Calculated properties

Q: What does RPBE give for Bi diffusion along the coincidence-site-lattice interface between Cu(111) and Ru(0001) (commensurate 13:12 supercell, rotated 16.1°, with Ru strained -2.7%/-2.7%) (remark: the same calculation in r2SCAN missed its lab check; an idealized interface)?
A: The energy of Bi in the substitutional position above its ground-state configuration there is 0.00 eV and the energy of the Bi_Cu–V_Cu pair relative to the most stable Bi state there is 0.20 eV.